Simulation summary

Crystal, Space group, Method, Remark, Formation energy [eV/atom]
Nb3W, Immm, RPA@r2SCAN, -, -0.02
In3PAs2, "Immm, no. 71", DFT (LDA), -, -0.06
CuPbSeF, P4/nmm, PET-MAD-S 1.6 (machine-learned potential), -, -1.18
CeYNi2Bi2, P-4m2, PET-OMat-S (machine-learned potential), -, -0.63
TaGe, P63/mmc, MACE-MPA-0 (machine-learned potential), -, -0.15
Sb2Se, "C2/m, no. 12", MACE-MPA-0 (machine-learned potential), doubtful: it relaxed to a cell whose proportions differ from the given one's by over 8%, -0.05
zinc tin selenide (ZnSnSe), "P3m1, no. 156", RPA@r2SCAN, -, -0.20
Mo3Ta5 intermetallic, "P4/mmm, no. 123", PET-OMat-S (machine-learned potential), -, -0.16
Tl8Al, I4/mmm, hybrid DFT (HSE06), -, 0.09
MnRbC3N3, "Fm-3m, no. 225", SevenNet-0 (machine-learned potential), -, -0.21
Sn6H12N3OP, "R3m, no. 160", DFT (PBEsol), doubtful: it includes the strain energy of another functional's geometry, 0.23
calcium hafnium sulfide (Ca2HfS4), "Pbam, no. 55", mBEEF, doubtful: it includes the strain energy of another functional's geometry, -2.08
VZnPO6, "Cm, no. 8", hybrid DFT (HSE06), -, -2.11
sodium yttrium lanthanum oxide (Na2YLaO4), "P2/m, no. 10", hybrid DFT (HSE06), doubtful: it includes the strain energy of another functional's geometry, -2.82
rhombohedral UGd6O12, -, MACE-MPA-0+D3(BJ) (machine-learned potential), -, -3.71
LiSbS2, "Pnma, no. 62", DFT (LDA), doubtful: it includes the strain energy of another functional's geometry, -0.78
H3PS4, "Cm, no. 8", MACE-MPA-0+D3(BJ) (machine-learned potential), -, -0.26
Ti5TaRu6 intermetallic, "Cmmm, no. 65", DFT (r2SCAN), -, -0.78
silver copper lead selenide (AgCu2PbSe4), "I-42m, no. 121", SCAN+rVV10, doubtful: it includes the strain energy of another functional's geometry, -0.17
lanthanum manganese palladium antimonide (LaMnPdSb2), "P4/nmm, no. 129", SevenNet-0 (machine-learned potential), -, -0.65
Hf2In4GeO12, "P1, no. 1", DFT (r2SCAN), -, -2.45
cobalt niobium germanide (Co2NbGe2), "I4/mmm, no. 139", hybrid DFT (HSE06), -, 0.00
NiCu6Al7, P2/m, DFT (PBEsol), -, -0.26
platinum aluminum gallium arsenide (Pt10AlGaAs2), "I4/mmm, no. 139", optB86b-vdW, doubtful: it includes the strain energy of another functional's geometry, -0.40